First-principles data

Formula, Space group, Case, Functional, Net spin moment of the cell [μB], Largest spin moment on one atom [μB]
Cu3AsS4, "P-43m, cubic", "point defect Mn_Cu, site fraction 1/12", HSE03, 4.954, 4.334